formula	symmetry	case	method	remark	result
SrPtO3	Cmcm	-	HSE06	-	lattice constant a 3.185 Å; lattice constant b 10.35 Å; lattice constant c 7.518 Å; density 8.862 g/cm³; mean distance to the nearest neighbour 2.115 Å
Zn2InSb2	I4/mmm	-	rMS-RPBEl	doubtful: it includes the strain energy of another functional's geometry	energy relative to the P-3m1 structure 46.65 meV/atom
Ni2PtCu4Al3	P3m1	-	r2SCAN	-	density 7.768 g/cm³; mean distance to the nearest neighbour 2.398 Å; lattice constant a 4.024 Å; lattice constant c 9.874 Å; mean distance from the Ni site to its first shell of neighbours 2.614 Å
HfZrTaO6	Cmmm	-	MVS	-	calculated band gap 0.0 eV
Fe5CoNi	R3m	+4.5% biaxial strain in the (10-10) plane, other dimensions held	r2SCAN	-	magnetic moment 2.3 μB/atom
Y2BiO2	I4/mmm	-	HSE06	-	density of states within about 0.2 eV of the Fermi level 0.101 states/eV per atom
TaRuCoGa	P4/nmm	-	HSE03	-	density of states within about 0.4 eV of the Fermi level 0.254 states/eV per atom
TaNbCo3Al3	P4mm	-	r2SCAN	doubtful: the average over energy may be far from the value at the Fermi level itself, and can even change the other way	density of states within about 0.2 eV of the Fermi level 0.833 states/eV per atom
Zr4In2AlGa	Cmmm	-1% biaxial strain in the (001) plane	r2SCAN	-	longest distance from Zr to its first shell of neighbours 3.124 Å; strain normal to the (001) plane 0.670 %
Fe5Ge2	Ibam	-	PBEsol	-	lattice constant a 5.662 Å; lattice constant b 11.14 Å; lattice constant c 5.266 Å; density 8.491 g/cm³; mean distance to the nearest neighbour 2.429 Å; shortest distance from Fe to its first shell of neighbours 2.423 Å
TiW2NiSi4	Pm	+1.2% uniaxial strain along [010]	r²SCAN+rVV10	-	volume 14 Å³/atom
C2H6Hg2O6S2	C2/c	at 6 GPa	r²SCAN+D4	-	electron effective mass 0.71 m_e